Computed values

monoclinic ZrO2 [P21/c], neutral O vacancy (3-fold site), 24-atom cell, Zr-rich by MACE-MPA-0 (machine-learned potential) -> energy of formation 0.6 eV
BaCaSn2O6 [Fm-3m] by DFT-PBE -> polycrystalline shear modulus in the Voigt-Reuss-Hill approximation 87.53 GPa, E_VRH 217.7 GPa, highest Γ-point phonon frequency of the simulation cell 760.6 cm⁻¹, νH 0.243, isotropic aggregate VP 6.533 km s⁻¹, speed of sound (shear waves, polycrystal) 3.806 km s⁻¹
NaCl-type SnAs by DFT-r2SCAN (remark: doubtful) -> density of electronic states g(E) within roughly 0.4 eV on either side of the Fermi level 0.336 states/eV per atom
Si8C7Ge [Pm] by DFT-r2SCAN -> density of electronic states g(E) within roughly 0.4 eV on either side of the Fermi level 0.072 states/eV per atom